Calculated properties

r²SCAN run on monoclinic Cu₃RbS₂ in #12 finished: hole mass (along b) = 0.30 m_e, hole mass (at 25° from [101]) = 5.5 m_e, hole mass (at 6° from [10−1]) = 20 m_e
r²SCAN+rVV10 run on orthorhombic AlBa₂Te₅Ti in #36 finished: hole mass (along a) = 1.2 m_e, hole mass (along c) = 28 m_e
r²SCAN+rVV10 run on monoclinic BaNaS₃Sb in #14 finished: hole mass (at 7° from a) = 0.71 m_e, hole mass (along b) = 1.8 m_e, hole mass (at 7° from the normal to the ab plane) = 3.1 m_e
r²SCAN+rVV10 run on triclinic C₁₆H₂₀N₆O₈Zn in #2 finished: hole mass (at 3° from [10−1]) = 11 m_e, hole mass (at 9° from b) = 36 m_e
r²SCAN run on monoclinic O₅SZn₂ in #12 finished: hole mass (at 12° from a) = 1.0 m_e, hole mass (at 12° from the normal to the ab plane) = 5.7 m_e, hole mass (along b) = 7.3 m_e
r²SCAN+rVV10 run on La2NI3 in C2/m finished: hole mass (along b) = 1.4 m_e, hole mass (at 25° from [101]) = 5.8 m_e, hole mass (at 3° from [10−1]) = 14 m_e
r²SCAN+rVV10 run on tetragonal Cl₄Cs₂S in #139 finished: hole mass (in the ab plane) = 25 m_e
r²SCAN+rVV10 run on monoclinic C₁₃H₁₀N₄S in #15 finished: hole mass (along c) = 2.5 m_e
r²SCAN run on monoclinic ClNpO₄P in #12 finished: hole mass (along b) = 6.0 m_e, hole mass (at 9° from [101]) = 7.9 m_e, hole mass (at 15° from [10−1]) = 26 m_e
r²SCAN run on monoclinic As₃PRu₂ in #6 finished: hole mass (at 6° from [10−1]) = 0.21 m_e, hole mass (along b) = 0.34 m_e, hole mass (at 2° from [101]) = 0.63 m_e
r²SCAN+rVV10 run on trigonal Ra₂S₃Sr in #164 finished: hole mass (in the ab plane) = 1.2 m_e, hole mass (along c) = 1.2 m_e
r²SCAN+rVV10 run on triclinic C₁₃H₁₆N₂O₃ in #2 finished: hole mass (at 12° from the normal to the ac plane) = 3.3 m_e, hole mass (at 4° from a) = 5.3 m_e
r²SCAN run on orthorhombic HfS₅Tb₂ in #62 finished: hole mass (along c) = 0.51 m_e, hole mass (along b) = 0.77 m_e, hole mass (along a) = 1.0 m_e
r²SCAN+rVV10 run on monoclinic C₆H₃Cl₂OTl in #14 finished: hole mass (at 3° from a) = 3.5 m_e, hole mass (at 3° from the normal to the ab plane) = 25 m_e, hole mass (along b) = 34 m_e
r²SCAN run on trigonal Ba₆Na₂Nb₂O₁₇P₂ in #164 finished: hole mass (in the ab plane) = 2.5 m_e
r²SCAN+U run on orthorhombic perovskite CoF₃Na finished: hole mass (along c) = 4.0 m_e, hole mass (along a) = 4.0 m_e, hole mass (along b) = 30 m_e
r²SCAN+rVV10 run on monoclinic Br₄Cl₂Rb₂Th in #12 finished: hole mass (along b) = 1.1 m_e, hole mass (along c) = 1.6 m_e
r²SCAN+rVV10 run on triclinic C₁₄H₆CrO₆S in #2 finished: hole mass (at 10° from a) = 7.9 m_e, hole mass (at 23° from [01−1]) = 15 m_e, hole mass (at 15° from [011]) = 46 m_e
r²SCAN+U+rVV10 run on MnPuI6 in P-31m finished: hole mass (in the ab plane) = 2.3 m_e, hole mass (along c) = 3.2 m_e
r²SCAN+rVV10 run on TcBr3 in Pmmn finished: hole mass (along c) = 16 m_e, hole mass (along b) = 26 m_e, hole mass (along a) = 28 m_e
r²SCAN+rVV10 run on triclinic C₁₅H₁₄N₄O₆ in #2 finished: hole mass (at 5° from b) = 3.8 m_e, hole mass (at 6° from the normal to the ab plane) = 27 m_e
r²SCAN run on rhombohedral Lu₆O₁₂U finished: hole mass (in the ab plane) = 2.8 m_e, hole mass (along c) = 14 m_e
r²SCAN+rVV10 run on monoclinic CsSbSe₂ in #14 finished: hole mass (at 6° from the normal to the ab plane) = 0.89 m_e, hole mass (along b) = 1.2 m_e, hole mass (at 6° from a) = 2.4 m_e
r²SCAN+rVV10 run on monoclinic Br₅KLiSc in #15 finished: hole mass (at 13° from a) = 2.4 m_e, hole mass (along b) = 3.2 m_e, hole mass (at 13° from the normal to the ab plane) = 3.6 m_e